With ωB97M-V//r2SCAN+rVV10, we obtain for the reaction Fe* + 3 F* + 3 HCl(g) → Fe vacancy + FeCl3(g) + 3 HF(g) at a top Fe atom (originally bonded to 5 F) on 5-fold site on the FeF3(01-12) surface (1.33 nm² slab cell) (remark: r2SCAN+rVV10 missed its lab check on which materials etch) an overall energy of reaction per atom etched of 4.06 eV. Calculations on a vacancy–Ti defect pair (VSi–TiSi) in 4H-silicon carbide (hk configuration on Si sites, total magnetic moment 3 μ_B for q = -1 and 2 μ_B for q = -2) with HISS (remark: the same atoms are lower as another defect; the spin is unsure; such values missed their lab check) yield a vertical PL energy, conduction band electron captured by the defect at q = -1 of 0.76 eV, an optical ionization energy (vertical) for electron detrapping from charge -2 of 1.60 eV, a vertical emission energy for radiative capture of a hole by the defect in charge state -2 of 2.08 eV and an E_opt (vertical), hole photoionization to the valence band from charge -1 of 2.92 eV.